Computed values

With GGA-PBEsol, we obtain for SrAuGe3 [No. 107] (same cell size and shape as SrAuSn3) an electronic density of states near the Fermi level (within about 0.2 eV) of 0.419 states/eV per atom, a direction-averaged Drude plasma frequency of 4.749 eV, an unscreened plasma energy in the basal plane of 5.651 eV, a bulk resistivity × MFP, directional mean of 17.15 10⁻¹⁶ Ω m², a ρλ perpendicular to the c-axis of 12.34 10⁻¹⁶ Ω m² and a c-axis resistivity–mean free path product of 78.16 10⁻¹⁶ Ω m². Calculations on Sn9Si [No. 160] (ε_biax = +2% in the (0001) plane) with GGA-PBEsol yield an electronic density of states near the Fermi level (within about 0.2 eV) of 0.086 states/eV per atom, a strain energy of 7.496 meV per atom and a mean in-plane stress (negative in compression) of 1.719 GPa. Calculations on NiGe [No. 129] with r²SCAN yield an electronic density of states near the Fermi level (within about 0.2 eV) of 0.300 states/eV per atom and a Fermi-surface average of v_F of 6.038 10⁵ m/s. Calculations on W2Ti [No. 63] with optB88-vdW yield an electronic density of states near the Fermi level (within about 0.2 eV) of 0.865 states/eV per atom. Calculations on NbAu [No. 123] with HISS yield an electronic density of states near the Fermi level (within about 0.2 eV) of 0.510 states/eV per atom, a Fermi-surface average of v_F of 7.367 10⁵ m/s, a G_Hill of 86.44 GPa, a Young's modulus (Voigt–Reuss–Hill average) of 226.8 GPa, an elastic constant C11 of 318.6 GPa and an elastic constant C12 of 127.3 GPa. With r2SCAN+D3(BJ), we obtain for Sc2TiInO [No. 123] an electronic density of states near the Fermi level (within about 0.2 eV) of 0.662 states/eV per atom, a near-E_F spin polarization of 6.23 % and a maximum local spin moment of 0.729 Bohr magnetons. Calculations on Ca2RuZn3 [No. 166] with TPSS yield an electronic density of states near the Fermi level (within about 0.2 eV) of 0.526 states/eV per atom. With WC, we obtain for TiIrAgGa [No. 216] (same cell size and shape as TiIrCuGa) an electronic density of states near the Fermi level (within about 0.2 eV) of 0.804 states/eV per atom and a Fermi-surface average of v_F of 2.943 10⁵ m/s. With WC, we obtain for A15 Ta3Sn (ε_biax = -3.6% in the (001) plane) an electronic density of states near the Fermi level (within about 0.2 eV) of 0.984 states/eV per atom. Calculations on BaSrCa2Li [No. 123] with rMS-RPBEl yield an electronic density of states near the Fermi level (within about 0.2 eV) of 1.344 states/eV per atom. Calculations on CaLaIn4 [Imm2] with r²SCAN yield an electronic density of states near the Fermi level (within about 0.2 eV) of 0.511 states/eV per atom. With r²SCAN, we obtain for MgCuZn [No. 107] an electronic density of states near the Fermi level (within about 0.2 eV) of 0.233 states/eV per atom, a Fermi-surface average of v_F of 11.88 10⁵ m/s, a direction-averaged Drude plasma frequency of 8.066 eV, an unscreened plasma energy in the basal plane of 8.192 eV, an unscreened plasma frequency along c of 7.810 eV and a bulk resistivity × MFP, directional mean of 9.831 10⁻¹⁶ Ω m². Calculations on ZrVCu2Ge4 [P4mm] with r²SCAN yield an electronic density of states near the Fermi level (within about 0.2 eV) of 0.243 states/eV per atom. Calculations on SrAu3Ag2 [P6/mmm] with GGA-PBEsol yield an electronic density of states near the Fermi level (within about 0.2 eV) of 0.373 states/eV per atom, a G_Hill of 35.91 GPa, a Young's modulus (Voigt–Reuss–Hill average) of 96.27 GPa, an elastic constant C11 of 146.7 GPa, an elastic constant C12 of 70.32 GPa and an elastic constant C13 of 74.74 GPa. Calculations on NbPdAl [No. 107] with rMGGAC yield an electronic density of states near the Fermi level (within about 0.2 eV) of 0.336 states/eV per atom and a Fermi-surface average of v_F of 5.160 10⁵ m/s. With BEEF-vdW, we obtain for Ag2InSnSb2 [No. 160] (uniaxial strain ε = -0.75% along [0001]) an electronic density of states near the Fermi level (within about 0.2 eV) of 0.448 states/eV per atom, a strain energy of 0.005 meV per atom and a tension-positive uniaxial stress of -0.141 GPa. With DFT-LDA, we obtain for MgYPdRh [No. 216] (remark: doubtful: the average over energy may be far from the value at the Fermi level itself, and can even change the other way) an electronic density of states near the Fermi level (within about 0.2 eV) of 0.472 states/eV per atom. With HSE, we obtain for tetragonal YC2 (ε_biax = +2% in the (001) plane) an electronic density of states near the Fermi level (within about 0.2 eV) of 0.228 states/eV per atom, a Fermi-surface average of v_F of 10.48 10⁵ m/s, a strain energy of 8.433 meV per atom and a mean in-plane stress (negative in compression) of 4.704 GPa. Calculations on Li3Tl [No. 225] (at p = 3 GPa) with DFT-LDA yield an electronic density of states near the Fermi level (within about 0.2 eV) of 0.347 states/eV per atom and a Fermi-surface average of v_F of 9.125 10⁵ m/s. Calculations on HfMoCN [No. 31] with GGA-PBEsol yield an electronic density of states near the Fermi level (within about 0.2 eV) of 0.502 states/eV per atom, a G_Hill of 162.0 GPa, a Young's modulus (Voigt–Reuss–Hill average) of 407.2 GPa, a Poisson's ratio ν_H in the Hill approximation of 0.257, a polycrystalline longitudinal sound velocity of 6.669 km/s and a transverse wave speed c_T in a polycrystalline solid of 3.815 km/s. With HSE, we obtain for TaNb3Mo4 [Pmmm] (+1.6% uniaxial strain along [010], other dimensions held) an electronic density of states near the Fermi level (within about 0.2 eV) of 0.566 states/eV per atom, a strain energy of 3.701 meV per atom and a tension-positive uniaxial stress of 4.739 GPa. With r2SCAN+SOC, we obtain for VRh [No. 10] ((001) biaxial strain, ε_∥ = +2%, ε_⊥ = 0) an electronic density of states near the Fermi level (within about 0.2 eV) of 0.736 states/eV per atom, a strain energy of 18.18 meV per atom and a mean in-plane stress (negative in compression) of 10.27 GPa. Calculations on LaScP2 [No. 123] (same cell size and shape as LaYP2) with HSE yield an electronic density of states near the Fermi level (within about 0.2 eV) of 0.031 states/eV per atom. With HISS+SOC, we obtain for BaMgAg2Al2 [No. 164] an electronic density of states near the Fermi level (within about 0.2 eV) of 0.371 states/eV per atom.